Computed values

Q: What does MACE-MPA-0 (machine-learned potential) give for neutral Y(Ru) (site 1 of 2) in rhombohedral Y3RuO6 (R-3) (40-atom supercell, elemental reference states) (remark: doubtful: it relaxed to a cell whose proportions differ from the given one's by over 8%)?
A: The E_f is -5.90 eV.

Task: estimate the GGA-PBEsol result for As(Pd) in tetragonal TiPd2 (I4/mmm) (substituted fraction x = 1/18).
Answer: average DOS within approximately ±0.4 eV of the Fermi level 0.575 states/eV per atom

Q: What does LDA give for trigonal NiAl5(10-10) surface (P-3m1) (7.3-Å-thick slab)?
A: The E_vac − EF is 4.32 eV.

Q: What does GGA-PBEsol give for the (100) surface of SrZn2Al2 (I4/mmm) (6.3 Å film)?
A: The surface energy is 1.11 J/m².